Crystal; Symmetry; Theory; Result
YIr2P2; P4/nmm, tetragonal; PET-MAD-S 1.6 (machine-learned potential); "stiffness matrix element C44 78.02 GPa; Poisson's ratio (Hill) 0.318; isotropic aggregate V_P 4.961 km/s; v_t (polycrystal) 2.562 km/s; θ_D from the mean sound velocity 338.6 K"
Ba4Mg3Ag; P4/mmm, tetragonal; MACE-MPA-0 (machine-learned potential); "stiffness matrix element C44 14.82 GPa; Poisson's ratio (Hill) 0.224; isotropic aggregate V_P 2.950 km/s; v_t (polycrystal) 1.759 km/s; θ_D from the mean sound velocity 170.3 K"
Sc4FeAl3; P4/mmm; SevenNet-0 (machine-learned potential); "stiffness matrix element C44 29.56 GPa; Poisson's ratio (Hill) 0.391; isotropic aggregate V_P 5.592 km/s; v_t (polycrystal) 2.365 km/s; θ_D from the mean sound velocity 300.5 K"
Ca2ZnNSb; P4/mmm; PET-OMAD-S (machine-learned potential); "stiffness matrix element C44 65.40 GPa; Poisson's ratio (Hill) 0.197; isotropic aggregate V_P 5.467 km/s; v_t (polycrystal) 3.358 km/s; θ_D from the mean sound velocity 410.9 K"
MgLa2Co2; P4/mbm, tetragonal; PET-OMat-S (machine-learned potential); "stiffness matrix element C44 27.45 GPa; Poisson's ratio (Hill) 0.295; isotropic aggregate V_P 3.604 km/s; v_t (polycrystal) 1.943 km/s; θ_D from the mean sound velocity 228.7 K"
ordered Ba0.5Sr0.5InI3; R3, rhombohedral; SevenNet-l3i5 (machine-learned potential); "stiffness matrix element C44 3.22 GPa; highest Γ-point phonon frequency of the simulation cell 103.9 1/cm; Poisson's ratio (Hill) 0.351; isotropic aggregate V_P 1.491 km/s; v_t (polycrystal) 0.714 km/s; θ_D from the mean sound velocity 63.98 K"
VWSi4; P4/mmm, tetragonal; PET-MAD-S 1.6 (machine-learned potential); "stiffness matrix element C44 224.1 GPa; Poisson's ratio (Hill) 0.152; isotropic aggregate V_P 7.659 km/s; v_t (polycrystal) 4.904 km/s; θ_D from the mean sound velocity 685.1 K"
LaIrAl2; R3m, rhombohedral; MACE-MPA-0 (machine-learned potential); "stiffness matrix element C44 26.19 GPa; Poisson's ratio (Hill) 0.312; isotropic aggregate V_P 3.994 km/s; v_t (polycrystal) 2.088 km/s; θ_D from the mean sound velocity 248.6 K"
Mn4FePtNi4; P4/m, tetragonal; PET-OMat-S (machine-learned potential); "stiffness matrix element C44 94.47 GPa; Poisson's ratio (Hill) 0.395; isotropic aggregate V_P 4.783 km/s; v_t (polycrystal) 1.989 km/s; θ_D from the mean sound velocity 286.8 K"
La2Zn3Al6; P-62m, hexagonal; PET-OMat-S (machine-learned potential); "stiffness matrix element C44 47.14 GPa; Poisson's ratio (Hill) 0.217; isotropic aggregate V_P 5.371 km/s; v_t (polycrystal) 3.229 km/s; θ_D from the mean sound velocity 388.8 K"
La2ScPd4Sb3; P-4m2, tetragonal; PET-OMat-S (machine-learned potential); "stiffness matrix element C44 14.77 GPa; Poisson's ratio (Hill) 0.381"
La3CoGa3Ge2; P-62m, hexagonal; MACE-MPA-0 (machine-learned potential); "stiffness matrix element C44 57.88 GPa; Poisson's ratio (Hill) 0.292; isotropic aggregate V_P 3.854 km/s; v_t (polycrystal) 2.090 km/s; θ_D from the mean sound velocity 247.8 K"
VCo3Ni3; P6_3/m, hexagonal; SevenNet-l3i5 (machine-learned potential); "stiffness matrix element C44 46.57 GPa; Poisson's ratio (Hill) 0.359; isotropic aggregate V_P 5.601 km/s; v_t (polycrystal) 2.627 km/s; θ_D from the mean sound velocity 398.2 K"
SbAt3; R-3, rhombohedral; PET-MAD-S 1.6+D3(BJ) (machine-learned potential); "stiffness matrix element C44 11.04 GPa; Poisson's ratio (Hill) 0.207"
Ti4AlC2S; P-6m2, hexagonal; PET-MAD-S 1.6 (machine-learned potential); "stiffness matrix element C44 135.7 GPa; Poisson's ratio (Hill) 0.179; isotropic aggregate V_P 8.476 km/s; v_t (polycrystal) 5.300 km/s; θ_D from the mean sound velocity 735.5 K"
ordered Cd0.8Zn0.2Te; I-4, tetragonal; Stillinger-Weber (force field); "stiffness matrix element C44 23.66 GPa; Poisson's ratio (Hill) 0.303; isotropic aggregate V_P 3.503 km/s; v_t (polycrystal) 1.861 km/s; θ_D from the mean sound velocity 193.4 K"